Calculated properties

Pt₂GeSi (Pmc2₁, orthorhombic) by LDA => DOS near EF (about ±0.2 eV) 0.228 states/eV per atom
WMoGe₂Si₂ (C2/m, monoclinic), (110)-oriented surface, 12.2 Å thin film by rev-vdW-DF2 => DOS near EF (about ±0.2 eV) 0.469 states/eV per atom
TiW2 (Fmmm), (100) surface, 4.8 Å film by PBEsol => DOS near EF (about ±0.2 eV) 1.115 states/eV per atom
AlPb (C2/m, monoclinic), (100)-oriented surface, 15.8 Å thin film by PBEsol => DOS near EF (about ±0.2 eV) 0.492 states/eV per atom
CsNaAu₂ (P4/mmm, tetragonal), (110)-oriented surface, 8.3 Å thin film by PBE => DOS near EF (about ±0.2 eV) 0.098 states/eV per atom
TaGe2 (P6222), (0001) surface, 11.2 Å film by MS2 => DOS near EF (about ±0.2 eV) 0.704 states/eV per atom
3C-Ag, (001)-oriented surface, 6.2 Å thin film by PBE => DOS near EF (about ±0.2 eV) 0.340 states/eV per atom
TaN, (10-10) slab, ≈8 Å thick, Ta → W substitution at the outermost Ta sites by PBEsol => DOS near EF (about ±0.2 eV) 0.749 states/eV per atom